Simulation summary

monoclinic barium strontium telluride (Ba5SrTe6) [C2/m, no. 12] was studied in r²SCAN+rVV10, where its conduction-band effective mass equals 0.38 m₀.